DFT results

formula	space group	system	theory	remark	result
clean Cu(111) surface	-	C atom (in CH3; bonded to 3 H, and to 3 Cu of the surface) of reacted ZnMe2 (split into CH3Zn (on Cu) and CH3 (on Cu)), adsorbed at an areal density of 1.14/nm²	r2SCAN ΔSCF on r2SCAN+rVV10 geometries	its lab check passed, but had no case like this; other products may be lower	core-level C 1s binding energy (from the Fermi level, calibrated to one measured line) 283.59 eV
beta-Ga2O3	C2/m	C on O's site, charge +4, at a 4-fold site of Ga and a 3-fold site of O, C1 symmetry	RPBE at r2SCAN's lattice	further local modes may be missing	mean distance from C to 3 O neighbours (for the defect's C, 80-site cell, one k-point) 1.300 Å
a-HfO₂ slab with 6.7 surface OH per nm²	-	tetrakis(tert-butoxo)hafnium adsorbed on a full inhibitor layer of (dimethylamino)trimethylsilane (bound by SiMe3(NMe2) + H* → SiC3H9* + C2H7N; 2.5 per nm²), surface cell area 1.19 nm²	ωB97M-V//r2SCAN+rVV10	not checked against measurements; crowded by its periodic images; one patch of a glass that a learned potential made	molecular adsorption energy (negative if bound) -1.14 eV
Ni adatom formation via Ni(CH₃NC(CH₂)NCH₃)* → Ni* + CH₃NC(CH₂)NCH₃* on the Si-terminated (111) face of NiSi₂	-	-	rev-vdW-DF2	this method puts whole depositions too far uphill	reaction energy (each species adsorbed separately) -0.32 eV
H on O's site in a stack of orthorhombic Hf0.5Zr0.5O2 between W(001) electrodes	-	1.9 Å from the electrode's outer plane at interface 1, at a site bonded to 2 Hf + 1 W, 7.5×10¹³ per cm²	DFT (PBEsol)	one site in one model; the oxide holds a little charge at the Fermi level; only its sign was checked against measurements	shift of the electron barrier (positive if the effective work function rises) 0.04 eV
H₃O⁺-mediated Si–N hydrolysis in the SiN_x cluster model Si(NH₂)(OH)₂-NHSiH₃ in aqueous acid	-	associative pathway, 3 additional explicit waters, etchant concentration 1 mol/L	ωB97M-V/SMD//B3LYP-D4	this method missed its lab check	Gibbs energy of the fourth transition state relative to the separated reactants (Si-N breaks, 25 °C) -28.1 kJ/mol; Gibbs energy of the product complex relative to the separated reactants (25 °C) -54.0 kJ/mol
a-In–Ga–Zn–O with cation ratio In:Ga:Zn = 3:1:2	-	O atom (bonded to 1 In, 1 Ga and 1 Zn; 2.95 Å from the defect) at interstitial H (charge +1; as a hydroxyl; nearest metals Ga at 2.7 Å, In at 2.8 Å, In at 2.8 Å, In at 2.8 Å and Zn at 2.9 Å)	LAK on r2SCAN geometries	such values missed their lab check; a learned potential made the glass; includes a lasting rearrangement of the glass	quadrupole coupling C_Q of ¹⁷O 4.72 MHz
free-standing 1T-SnSe₂ monolayer with O at the Se site	-	-	dielectric-dependent range-separated hybrid r2SCAN	-	most stable charge with Fermi level in mid gap 0.00 e; only stable charge 0.00 e
MgO (magnesium oxide)	-	Ti_Mg-B_Mg, charge +2, C1 but nearly Cs symmetry, local vibrational mode: the highest of 4	RPBE at r2SCAN's lattice	its lab check passed, but had no case like this	harmonic wavenumber 1134 cm-1
a-SiO₂ slab with 4.1 surface OH per nm²	-	reaction O-H* + Ru(C6H6)(chd) → O-Ru(C6H6)(chd·H)* (Ru(C6H6)(chd) = (benzene)(1,3-cyclohexadiene)ruthenium) at a full inhibitor layer of (dimethylamino)trimethylsilane (bound by SiMe3(NMe2) + H* → SiC3H9* + C2H7N; 2.8 per nm²), surface cell area 1.45 nm², p = 10 Pa	transition-state theory on rev-vdW-DF2//r2SCAN+rVV10	not checked against measurements; a spectator ligand has slipped on or left its metal; one patch of a glass that a learned potential made; the product can fall back, so it assumes a further step that takes 1 s; the slab has a lower form; with estimated vibrations	log10 of the net rate per site in s⁻¹, ignoring competing reactions (150 °C) -47.4; log10 of the net rate per site in s⁻¹, ignoring competing reactions (250 °C) -41.3; log10 of the net rate per site in s⁻¹, ignoring competing reactions (350 °C) -37.1
clean C54-TiSi₂(001)	-	reaction Ru(chd)(CO)3 → Ru(CO)3* + chd* (with further changes of bonds; Ru(chd)(CO)3 = tricarbonyl(1,3-cyclohexadiene)ruthenium), surface cell area 1.57 nm²	rev-vdW-DF2//r2SCAN+rVV10	r2SCAN+rVV10 missed its lab check on barriers; a lower path may exist; other bonds change too; the slab has a lower form	transition-state energy (relative to the separated reactants) -2.27 eV
clean a-InGaZnO₄ slab	-	F atom (bonded to Si, and to Ga of the surface) of intact adsorbed SiF4, adsorbed at an areal density of 0.86/nm²	r2SCAN ΔSCF on r2SCAN+rVV10 geometries	not checked against measurements; one small patch, and a learned potential made the glass	core-level F 1s binding-energy shift (relative to F bonded to Si in gaseous SiF4) -3.02 eV; initial-state part of the F 1s shift (relative to F bonded to Si in gaseous SiF4) -0.78 eV; final-state (screening) part of the F 1s shift (relative to F bonded to Si in gaseous SiF4) -2.24 eV